Calculated properties

Q: What does r2SCAN+rVV10 shifted to the HSE06 gap give for orthorhombic Sr3GeBr2 (space group Immm)?
A: The theoretical excess of the optical onset over the energy gap is 0.03 eV, the lowest photon energy with direct absorption coefficient α_dir ≥ 10 μm⁻¹ is 1.36 eV, the direct-transition absorption coefficient α(589 nm) is 26 per μm and the theoretical maximum power conversion efficiency of a 0.5 μm thick solar cell from direct absorption is 12.8 %.

Q: What does r2SCAN+U shifted to the HSE06 gap give for monoclinic Na2ZnMnO4 (space group P2/m)?
A: The theoretical excess of the optical onset over the energy gap is 0.77 eV, the lowest photon energy with direct absorption coefficient α_dir ≥ 10 μm⁻¹ is 3.98 eV, the direct-transition absorption coefficient α(589 nm) is 0.00 per μm and the theoretical maximum power conversion efficiency of a 0.5 μm thick solar cell from direct absorption is 3.4 %.

Task: estimate the r2SCAN+U shifted to the HSE06 gap result for Ba2MnNbO6 (space group I4/mmm).
Answer: theoretical excess of the optical onset over the energy gap 0.46 eV, lowest photon energy with direct absorption coefficient α_dir ≥ 10 μm⁻¹ 4.58 eV, direct-transition absorption coefficient α(589 nm) 0.00 per μm and theoretical maximum power conversion efficiency of a 0.5 μm thick solar cell from direct absorption 4.5 %

Q: What does r2SCAN+rVV10 shifted to the HSE06 gap give for orthorhombic RaDyAgTe3 (space group Cmcm) (remark: 4f levels left out)?
A: The theoretical excess of the optical onset over the energy gap is 0.45 eV, the lowest photon energy with direct absorption coefficient α_dir ≥ 10 μm⁻¹ is 2.97 eV, the direct-transition absorption coefficient α(589 nm) is 1.3 per μm and the theoretical maximum power conversion efficiency of a 0.5 μm thick solar cell from direct absorption is 16.3 %.

Q: What does r2SCAN+rVV10 shifted to the HSE06 gap give for monoclinic Cs2Bi2USe6 (space group C2/m)?
A: The theoretical excess of the optical onset over the energy gap is 0.60 eV, the lowest photon energy with direct absorption coefficient α_dir ≥ 10 μm⁻¹ is 3.83 eV, the direct-transition absorption coefficient α(589 nm) is 0.00 per μm and the theoretical maximum power conversion efficiency of a 0.5 μm thick solar cell from direct absorption is 3.9 %.

Task: estimate the r2SCAN shifted to the HSE06 gap+SOC result for trigonal BiTiNbO6 (space group P-31c).
Answer: theoretical excess of the optical onset over the energy gap 0.37 eV, lowest photon energy with direct absorption coefficient α_dir ≥ 10 μm⁻¹ 3.76 eV, direct-transition absorption coefficient α(589 nm) 0.00 per μm and theoretical maximum power conversion efficiency of a 0.5 μm thick solar cell from direct absorption 6.0 %

Q: What does r2SCAN+rVV10 shifted to the HSE06 gap give for Sr3SbP (space group P21/c)?
A: The theoretical excess of the optical onset over the energy gap is 0.26 eV, the lowest photon energy with direct absorption coefficient α_dir ≥ 10 μm⁻¹ is 1.97 eV, the direct-transition absorption coefficient α(589 nm) is 18 per μm and the theoretical maximum power conversion efficiency of a 0.5 μm thick solar cell from direct absorption is 26.9 %.

Q: What does r2SCAN+U shifted to the HSE06 gap give for Na2FeCl2F4 (space group C2/m)?
A: The theoretical excess of the optical onset over the energy gap is 0.01 eV, the lowest photon energy with direct absorption coefficient α_dir ≥ 10 μm⁻¹ is 3.88 eV, the direct-transition absorption coefficient α(589 nm) is 0.00 per μm and the theoretical maximum power conversion efficiency of a 0.5 μm thick solar cell from direct absorption is 7.9 %.

Task: estimate the r2SCAN+rVV10 shifted to the HSE06 gap result for monoclinic Cs3NaAg2As2 (space group Pm).
Answer: theoretical excess of the optical onset over the energy gap 0.20 eV, lowest photon energy with direct absorption coefficient α_dir ≥ 10 μm⁻¹ 2.08 eV, direct-transition absorption coefficient α(589 nm) 11 per μm and theoretical maximum power conversion efficiency of a 0.5 μm thick solar cell from direct absorption 26.3 %

Task: estimate the r2SCAN+rVV10 shifted to the HSE06 gap result for monoclinic Tl2SrNb2O7 (space group C2/m).
Answer: theoretical excess of the optical onset over the energy gap 1.58 eV, lowest photon energy with direct absorption coefficient α_dir ≥ 10 μm⁻¹ 4.21 eV, direct-transition absorption coefficient α(589 nm) 0.00 per μm and theoretical maximum power conversion efficiency of a 0.5 μm thick solar cell from direct absorption 0.1 %

Q: What does r2SCAN shifted to the HSE06 gap give for rhombohedral Li8AmO6 (space group R-3)?
A: The theoretical excess of the optical onset over the energy gap is 0.12 eV, the lowest photon energy with direct absorption coefficient α_dir ≥ 10 μm⁻¹ is 4.77 eV, the direct-transition absorption coefficient α(589 nm) is 0.00 per μm and the theoretical maximum power conversion efficiency of a 0.5 μm thick solar cell from direct absorption is 5.8 %.

Q: What does r2SCAN+rVV10 shifted to the HSE06 gap give for tetragonal Cs2OsBr5Cl (space group I4mm)?
A: The theoretical excess of the optical onset over the energy gap is 1.22 eV, the lowest photon energy with direct absorption coefficient α_dir ≥ 10 μm⁻¹ is 2.70 eV, the direct-transition absorption coefficient α(589 nm) is 0.51 per μm and the theoretical maximum power conversion efficiency of a 0.5 μm thick solar cell from direct absorption is 7.1 %.